{"formula": "F + Br system (two neutral atoms in free space)", "case": "lowest electronic state found, head-on collision, by centre-of-mass energy", "xc": "scalar-relativistic Hartree-Fock", "remark": "not checked against measurements", "distance of closest approach at 1000 eV [angstrom]": 0.4302, "distance of closest approach at 3000 eV [angstrom]": 0.2809}